DFT results

| compound | space group | system | functional | remark | result |
|---|---|---|---|---|---|
| BaAg<sub>2</sub>HfSe<sub>3</sub>S | P1, no. 1 | - | r²SCAN | - | mean high-frequency relative permittivity 6.328; zero-frequency electronic refractive index (directional average) 2.516 |
| SrAs2Se2S2 | P1 | - | r²SCAN+D3(BJ)-ATM | - | mean high-frequency relative permittivity 6.668; zero-frequency electronic refractive index (directional average) 2.582 |
| CuInSnS4 | I-4 | - | GGA-PBEsol | doubtful | mean high-frequency relative permittivity 8.840; average lattice thermal conductivity at room temperature 5.709 W m⁻¹ K⁻¹; lattice thermal conductivity κ<sub>⊥</sub> (normal to c) at room temperature 4.924 W m⁻¹ K⁻¹; c-axis component of the lattice thermal conductivity tensor at room temperature 7.280 W m⁻¹ K⁻¹; Tr(κ<sub>L</sub>)/3 at room temperature with zero isotopic mass variance 5.785 W m⁻¹ K⁻¹; zero-frequency electronic refractive index (directional average) 2.973 |
| CuZn2AlTe4 | I-42m | - | r²SCAN+D4 | - | mean high-frequency relative permittivity 8.208; zero-frequency electronic refractive index (directional average) 2.865 |
| ordered Mg<sub>0.75</sub>Cd<sub>0.25</sub>Te | P-43m, no. 215 | - | GGA-PBEsol | - | mean high-frequency relative permittivity 6.247; zero-frequency electronic refractive index (directional average) 2.499; n<sub>e</sub> − n<sub>o</sub> 0.000 |
| Al<sub>2</sub>Te<sub>3</sub> (aluminium telluride) | Cc, no. 9 | - | r²SCAN | - | mean high-frequency relative permittivity 7.094; zero-frequency electronic refractive index (directional average) 2.663 |
| CaIn<sub>2</sub>PbI<sub>5</sub>Br | P1, no. 1 | - | r²SCAN | - | mean high-frequency relative permittivity 4.615; zero-frequency electronic refractive index (directional average) 2.148 |
| Ba2Bi2S5 | C2/m | - | r²SCAN+D3(BJ)-ATM | - | mean high-frequency relative permittivity 8.433; zero-frequency electronic refractive index (directional average) 2.904 |
| InGaAlN<sub>3</sub> | Cm, no. 8 | - | GGA-PBEsol | doubtful | mean high-frequency relative permittivity 6.206; zero-frequency electronic refractive index (directional average) 2.491 |
| Sr2PdO4 | Cmmm | - | r²SCAN | doubtful | mean high-frequency relative permittivity 4.564; zero-frequency electronic refractive index (directional average) 2.136 |
| Mg<sub>3</sub>Zn<sub>2</sub>S<sub>4</sub>Te | P1, no. 1 | - | r²SCAN+D3(BJ)-ATM | - | mean high-frequency relative permittivity 4.757; zero-frequency electronic refractive index (directional average) 2.181 |
| MgB<sub>2</sub>GeN<sub>4</sub> | I-42m, no. 121 | - | LDA | - | mean high-frequency relative permittivity 5.235; zero-frequency electronic refractive index (directional average) 2.288; n<sub>e</sub> − n<sub>o</sub> 0.087 |
| Ba<sub>2</sub>Hf<sub>3</sub>S<sub>8</sub> | C2/m, no. 12 | - | r²SCAN | - | mean high-frequency relative permittivity 5.574; zero-frequency electronic refractive index (directional average) 2.361 |
| RbPtO<sub>6</sub>Br | P312, no. 149 | constrained to the RbPtO<sub>6</sub>I lattice | GGA-PBEsol | doubtful | mean high-frequency relative permittivity 7.538; zero-frequency electronic refractive index (directional average) 2.745 |
| Cs<sub>2</sub>Au<sub>2</sub>TeSe<sub>5</sub> | C2, no. 5 | - | GGA-PBEsol | doubtful | mean high-frequency relative permittivity 9.208; zero-frequency electronic refractive index (directional average) 3.034 |
| Cs<sub>2</sub>Na<sub>3</sub>LiF<sub>6</sub> | C2, no. 5 | - | r²SCAN | - | mean high-frequency relative permittivity 2.113; zero-frequency electronic refractive index (directional average) 1.454 |
| Na2LiO3 | Cm | - | r²SCAN+D3(BJ)-ATM | - | mean high-frequency relative permittivity 2.393; zero-frequency electronic refractive index (directional average) 1.547 |
| Na<sub>2</sub>LaYTe<sub>4</sub> | P2/m, no. 10 | - | GGA-PBEsol | doubtful | mean high-frequency relative permittivity 7.562; zero-frequency electronic refractive index (directional average) 2.750 |
| Mg<sub>4</sub>TaNbN<sub>6</sub> | Cm, no. 8 | - | r²SCAN | - | mean high-frequency relative permittivity 5.063; zero-frequency electronic refractive index (directional average) 2.250 |
| KO2Cl | C2/c | - | GAM | - | mean high-frequency relative permittivity 2.284; zero-frequency electronic refractive index (directional average) 1.511 |
| BaAl2Se2Te2 | Cccm | - | GGA-PBEsol | - | mean high-frequency relative permittivity 6.362; zero-frequency electronic refractive index (directional average) 2.522 |
| GaAl<sub>2</sub>As<sub>2</sub>Sb | Imm2, no. 44 | - | GGA-PBEsol | doubtful | mean high-frequency relative permittivity 11.98; average lattice thermal conductivity at room temperature 27.76 W m⁻¹ K⁻¹; Tr(κ<sub>L</sub>)/3 at room temperature with zero isotopic mass variance 28.14 W m⁻¹ K⁻¹; zero-frequency electronic refractive index (directional average) 3.461 |
| MgGa2Se2STe | P1 | - | r²SCAN+D3(BJ)-ATM | - | mean high-frequency relative permittivity 6.039; zero-frequency electronic refractive index (directional average) 2.458 |
| B<sub>6</sub>AsP<sub>3</sub>Sb<sub>2</sub> | P1, no. 1 | - | r²SCAN+D3(BJ)-ATM | doubtful | mean high-frequency relative permittivity 9.870; zero-frequency electronic refractive index (directional average) 3.142 |
| Rb<sub>2</sub>CdZrO<sub>4</sub> | I-4, no. 82 | - | AK13 | - | mean high-frequency relative permittivity 2.887; zero-frequency electronic refractive index (directional average) 1.699; n<sub>e</sub> − n<sub>o</sub> -0.052 |
| Cs<sub>2</sub>InCl<sub>5</sub> | I4mm, no. 107 | - | HLE16 | - | mean high-frequency relative permittivity 2.161; zero-frequency electronic refractive index (directional average) 1.470; n<sub>e</sub> − n<sub>o</sub> -0.033 |
| AgLiIn<sub>2</sub>Se<sub>4</sub> | I-4, no. 82 | - | GGA-PBEsol | doubtful | mean high-frequency relative permittivity 7.844; zero-frequency electronic refractive index (directional average) 2.801 |
| ZnAl<sub>4</sub>As<sub>4</sub>S | R3m, no. 160 | +2.4% equibiaxial strain in (0001) | GGA-PBEsol | doubtful | mean high-frequency relative permittivity 9.073; zero-frequency electronic refractive index (directional average) 3.012 |
| Mg<sub>2</sub>Zn<sub>2</sub>STe<sub>3</sub> | Pmm2, no. 25 | - | GGA-PBEsol | doubtful | mean high-frequency relative permittivity 6.865; zero-frequency electronic refractive index (directional average) 2.620 |
| MgSnP<sub>2</sub>O<sub>8</sub> | C2/m, no. 12 | -1.5% equibiaxial strain in (100) | r²SCAN+D3(BJ) | - | mean high-frequency relative permittivity 2.894; zero-frequency electronic refractive index (directional average) 1.701 |
| Ag<sub>2</sub>Au<sub>2</sub>SnPbO<sub>4</sub> | C2, no. 5 | - | GGA-PBEsol | doubtful | mean high-frequency relative permittivity 9.702; zero-frequency electronic refractive index (directional average) 3.115 |
| wurtz-kesterite Li<sub>2</sub>ZnGeSe<sub>4</sub> | - | - | r²SCAN | - | mean high-frequency relative permittivity 5.359; zero-frequency electronic refractive index (directional average) 2.315 |